Calculated properties

We ran GGA-PBE on hexagonal Ti5FeSn3 in P6_3/mcm and found that its total magnetic moment per atom is 0.00 Bohr magnetons per atom.

We ran r²SCAN on rhombohedral SrFe2HfO6 in R3 (+3% (0001) biaxial strain) and found that its total magnetic moment per atom is 0.00 Bohr magnetons per atom.

When orthorhombic MnFe2 in Fmmm is calculated with PW91, the total magnetic moment per atom is 1.78 Bohr magnetons per atom.

We ran GGA-PBEsol on hexagonal MoMnZnAl9 in P-6m2 and found that its total magnetic moment per atom is 0.11 Bohr magnetons per atom.

We ran PBE+U on orthorhombic V2TlO4 in Pnma and found that its total magnetic moment per atom is 0.43 Bohr magnetons per atom.

When trigonal MnMg4S5 in P3m1 is calculated with GGA-PBEsol, the total magnetic moment per atom is 0.50 Bohr magnetons per atom.

We ran PBE+D3(BJ) on TiReS2Te2 in P-6m2 and found that its total magnetic moment per atom is 0.10 Bohr magnetons per atom.

When orthorhombic Cs2MnTe2 in Ibam ([010] axis strained uniaxially by -4.5%) is calculated with HSE, the total magnetic moment per atom is 1.00 Bohr magnetons per atom.